GeNaO5Ta (C2/c); r2SCAN; elastic stiffness constant C44 39.5 GPa; elastic stiffness constant C55 96.5 GPa; elastic stiffness constant C66 49.2 GPa; elastic stiffness constant C15 23.8 GPa; elastic stiffness constant C25 20.2 GPa; elastic stiffness constant C35 -31.2 GPa